Relaxed structures from a DFT study of W(CH2)(CH3)5 adsorbed on W(110)

They can include metastable forms and reference structures, such as a clean host or a free molecule. Learned potentials proposed many of the starting structures, and made any amorphous part.

A slab (C6H17W65), relaxed in rev-vdW-DF2 with the first 32 atoms held:
88
Lattice="10.9878 0 0 -3.6626 10.3594 0 0 0 25" pbc="T T F"
W 0 0 6
W 2.747 0 6
W 5.494 0 6
W 8.241 0 6
W -0.916 2.59 6
W 1.831 2.59 6
W 4.578 2.59 6
W 7.325 2.59 6
W -1.831 5.18 6
W 0.916 5.18 6
W 3.663 5.18 6
W 6.41 5.18 6
W -2.747 7.769 6
W 0 7.769 6
W 2.747 7.769 6
W 5.494 7.769 6
W 0.916 1.295 8.243
W 3.663 1.295 8.243
W 6.41 1.295 8.243
W 9.156 1.295 8.243
W 0 3.885 8.243
W 2.747 3.885 8.243
W 5.494 3.885 8.243
W 8.241 3.885 8.243
W -0.916 6.475 8.243
W 1.831 6.475 8.243
W 4.578 6.475 8.243
W 7.325 6.475 8.243
W -1.831 9.064 8.243
W 0.916 9.064 8.243
W 3.663 9.064 8.243
W 6.41 9.064 8.243
W 0 0.003 10.493
W 8.234 0.002 10.497
W -0.91 2.591 10.487
W 1.833 2.59 10.483
W 4.571 2.586 10.48
W 7.317 2.601 10.471
W -1.823 5.18 10.475
W 0.931 5.173 10.489
W 3.674 5.174 10.504
W 6.405 5.189 10.492
W 0.005 7.761 10.477
W 2.749 7.767 10.509
W 5.48 7.777 10.483
W 8.232 7.766 10.501
W -0.926 10.333 10.471
W 1.825 10.358 10.495
W -0.023 3.858 12.636
W 8.26 3.89 12.633
W 1.83 6.497 12.645
W 7.373 6.482 12.616
W 0.871 1.274 12.678
W 3.615 1.297 12.662
W 6.402 1.316 12.719
W 9.081 1.318 12.655
W 5.511 3.917 12.715
W -0.891 6.481 12.651
W 4.575 6.475 12.711
W -1.805 9.046 12.661
W 0.919 9.085 12.703
W 3.732 9.054 12.667
W 6.414 9.091 12.695
W 2.726 3.871 12.763
C 4.895 0.462 14.265
C -3.033 9.918 14.38
H 2.007 4.527 14.495
H 5.991 0.68 14.597
C 5.304 5.011 14.692
H 4.797 6.05 14.735
H 0.655 0.632 14.754
H 6.975 9.521 14.789
W 4.367 2.578 14.862
H -2.247 9.393 14.977
H 0.977 9.979 14.953
H 6.312 5.174 15.107
C 2.528 3.724 15.192
H 1.686 3.11 15.534
H 4.734 4.589 15.569
H 7 3.072 15.86
H 2.784 4.424 16.011
H 2.426 0.992 16.157
C 6.101 2.549 16.22
C 3.383 1.432 16.473
H 6.399 1.533 16.522
H 4.027 0.632 16.866
H 5.751 3.068 17.134
H 3.166 2.14 17.292

A slab (C6H17W65), relaxed in rev-vdW-DF2 with the first 32 atoms held:
88
Lattice="10.9878 0 0 -3.6626 10.3594 0 0 0 25" pbc="T T F"
W 0 0 6
W 2.747 0 6
W 5.494 0 6
W 8.241 0 6
W -0.916 2.59 6
W 1.831 2.59 6
W 4.578 2.59 6
W 7.325 2.59 6
W -1.831 5.18 6
W 0.916 5.18 6
W 3.663 5.18 6
W 6.41 5.18 6
W -2.747 7.769 6
W 0 7.769 6
W 2.747 7.769 6
W 5.494 7.769 6
W 0.916 1.295 8.243
W 3.663 1.295 8.243
W 6.41 1.295 8.243
W 9.156 1.295 8.243
W 0 3.885 8.243
W 2.747 3.885 8.243
W 5.494 3.885 8.243
W 8.241 3.885 8.243
W -0.916 6.475 8.243
W 1.831 6.475 8.243
W 4.578 6.475 8.243
W 7.325 6.475 8.243
W -1.831 9.064 8.243
W 0.916 9.064 8.243
W 3.663 9.064 8.243
W 6.41 9.064 8.243
W 0.012 0.002 10.482
W 2.727 0.02 10.509
W -0.905 2.599 10.494
W 1.825 2.603 10.504
W 4.581 2.578 10.495
W 7.33 2.581 10.493
W -1.826 5.187 10.479
W 0.922 5.189 10.484
W 3.66 5.183 10.484
W 6.421 5.17 10.482
W -0.006 7.779 10.496
W 2.729 7.779 10.473
W 5.493 7.77 10.488
W 8.23 7.79 10.485
W 4.566 10.334 10.47
W 1.824 10.353 10.49
W 9.179 1.225 12.593
W 4.563 6.448 12.602
W -0.97 6.508 12.632
W -1.882 9.071 12.641
W 3.669 1.32 12.654
W 6.438 1.32 12.715
W -0.001 3.932 12.728
W 2.785 3.891 12.665
W 5.446 3.916 12.664
W 8.259 3.863 12.741
W 7.299 6.447 12.662
W 1.789 6.493 12.666
W 6.347 9.013 12.734
W 0.914 9.076 12.656
W 3.648 9.058 12.685
W 0.872 1.323 12.83
H 6.955 4.827 13.773
C 7.966 2.122 14.148
C 1.666 4.866 14.377
C 5.058 9.036 14.639
H 1.622 1.029 14.669
W 9.848 2.574 14.834
H 0.709 4.5 14.826
H 1.754 5.936 14.755
H 3.938 8.887 14.787
H 7.174 1.835 14.889
H 2.481 4.308 14.91
C 0.652 1.354 15.229
H 5.473 8.161 15.17
H 5.265 9.95 15.21
H -1.291 5.468 15.271
H 0.415 0.456 15.816
C -1.416 4.516 15.813
H 1.077 2.125 15.911
H 8.557 4.521 16.245
H -0.704 4.494 16.662
H 9.248 0.777 16.875
C 9.37 1.874 16.86
H 8.423 2.319 17.204
H 10.152 2.125 17.597

A slab (C6H17W65), relaxed in rev-vdW-DF2 with the first 32 atoms held:
88
Lattice="10.9878 0 0 -3.6626 10.3594 0 0 0 25" pbc="T T F"
W 0 0 6
W 2.747 0 6
W 5.494 0 6
W 8.241 0 6
W -0.916 2.59 6
W 1.831 2.59 6
W 4.578 2.59 6
W 7.325 2.59 6
W -1.831 5.18 6
W 0.916 5.18 6
W 3.663 5.18 6
W 6.41 5.18 6
W -2.747 7.769 6
W 0 7.769 6
W 2.747 7.769 6
W 5.494 7.769 6
W 0.916 1.295 8.243
W 3.663 1.295 8.243
W 6.41 1.295 8.243
W 9.156 1.295 8.243
W 0 3.885 8.243
W 2.747 3.885 8.243
W 5.494 3.885 8.243
W 8.241 3.885 8.243
W -0.916 6.475 8.243
W 1.831 6.475 8.243
W 4.578 6.475 8.243
W 7.325 6.475 8.243
W -1.831 9.064 8.243
W 0.916 9.064 8.243
W 3.663 9.064 8.243
W 6.41 9.064 8.243
W 2.752 0.001 10.487
W 5.496 0 10.483
W 10.98 0.011 10.47
W -0.92 2.599 10.491
W 1.84 2.59 10.475
W 4.593 2.584 10.489
W 7.337 2.584 10.504
W 0.907 5.176 10.501
W 3.668 5.171 10.477
W 6.412 5.177 10.509
W 9.142 5.187 10.483
W 2.736 7.743 10.471
W 0 7.772 10.493
W 5.487 7.768 10.495
W 8.234 7.772 10.497
W 4.572 10.356 10.48
W 0.935 1.3 12.633
W 3.64 1.268 12.636
W 0.048 3.892 12.616
W 5.493 3.907 12.645
W 9.174 1.327 12.715
W 2.772 3.891 12.651
W 8.237 3.885 12.712
W -0.911 6.501 12.695
W 1.858 6.456 12.661
W 4.582 6.495 12.703
W 7.394 6.464 12.667
W 0.872 9.044 12.678
W -1.906 9.088 12.656
W 3.615 9.067 12.662
W 6.402 9.085 12.719
W 6.389 1.28 12.763
C 4.895 8.232 14.265
C 0.629 7.328 14.381
H 5.67 1.934 14.496
H 5.99 8.449 14.597
C 8.966 2.421 14.692
H 8.456 3.459 14.736
H -0.35 6.93 14.789
H 0.655 8.401 14.755
W 4.369 10.347 14.862
H 1.416 6.802 14.976
H 4.638 7.389 14.952
H 9.973 2.587 15.107
C 6.192 1.132 15.191
H 5.351 0.517 15.533
H 8.398 1.998 15.57
H 10.664 0.487 15.854
H 6.447 1.832 16.011
H 2.437 8.747 16.154
C 6.105 10.32 16.216
C 3.387 9.201 16.475
H 6.409 9.304 16.516
H 4.039 8.409 16.874
H 9.42 0.477 17.132
H 3.156 9.909 17.29

A slab (C6H17W65), relaxed in rev-vdW-DF2 with the first 32 atoms held:
88
Lattice="10.9878 0 0 -3.6626 10.3594 0 0 0 25" pbc="T T F"
W 0 0 6
W 2.747 0 6
W 5.494 0 6
W 8.241 0 6
W -0.916 2.59 6
W 1.831 2.59 6
W 4.578 2.59 6
W 7.325 2.59 6
W -1.831 5.18 6
W 0.916 5.18 6
W 3.663 5.18 6
W 6.41 5.18 6
W -2.747 7.769 6
W 0 7.769 6
W 2.747 7.769 6
W 5.494 7.769 6
W 0.916 1.295 8.243
W 3.663 1.295 8.243
W 6.41 1.295 8.243
W 9.156 1.295 8.243
W 0 3.885 8.243
W 2.747 3.885 8.243
W 5.494 3.885 8.243
W 8.241 3.885 8.243
W -0.916 6.475 8.243
W 1.831 6.475 8.243
W 4.578 6.475 8.243
W 7.325 6.475 8.243
W -1.831 9.064 8.243
W 0.916 9.064 8.243
W 3.663 9.064 8.243
W 6.41 9.064 8.243
W 2.736 0.027 10.482
W 5.494 0.003 10.494
W 10.979 0.001 10.477
W -0.907 2.581 10.499
W 1.84 2.611 10.48
W 4.588 2.591 10.487
W 7.334 2.579 10.498
W 0.909 5.191 10.477
W 3.661 5.184 10.501
W 6.407 5.166 10.488
W 9.152 5.184 10.496
W -0.007 7.778 10.479
W 2.738 7.776 10.487
W 5.489 7.757 10.495
W 8.216 7.764 10.474
W 4.589 10.343 10.496
W 8.2 3.922 12.65
W -0.901 6.454 12.65
W 4.545 6.467 12.633
W 0.928 1.315 12.728
W 3.673 1.305 12.665
W 6.437 1.304 12.66
W 9.175 1.281 12.732
W -0.027 3.91 12.676
W 2.748 3.913 12.653
W 5.498 3.884 12.659
W 1.811 6.468 12.659
W 7.335 6.496 12.695
W -1.825 9.054 12.652
W 0.907 9.055 12.659
W 3.644 9.054 12.653
W 6.41 9.041 12.769
C 2.27 1.431 14.498
C -0.397 2.18 14.467
H 9.468 2.104 14.664
H -0.163 3.268 14.742
H 7.315 6.92 14.742
C 6.829 7.966 14.695
H 3.202 0.872 14.79
C -1.163 8.764 14.787
W -3.045 10.29 14.925
H -0.107 9.072 14.987
H 2.227 2.325 15.147
H -1.263 7.72 15.141
H 5.875 7.853 15.232
H 0.008 1.765 15.466
H 7.514 8.397 15.525
H 5.141 10.179 15.561
H -1.598 9.328 15.732
C 6.055 10.31 16.159
H 9.615 0.875 16.748
H 6.116 9.485 16.886
C 1.312 0.31 17.06
H 2.403 0.427 17.16
H 0.861 1.254 17.408
H -2.679 9.884 17.759
